DFT results

r²SCAN on r²SCAN+rVV10 geometries run on pristine Ir(111), surface Ir atom (bonded to 9 Ir, and to Si of the adsorbate; 0.1 Å above the adsorbate-free surface's top heavy atom; one of 2 alike) beside reacted SiH2 (split into SiH (on Ir) and H (on Ir)), surface coverage 0.98 nm⁻² (remark: other products may be lower) finished: ground-state Bader charge of Ir = -0.49 e, Q_Bader of Ir (final state, incl. core-hole charge) = -0.59 e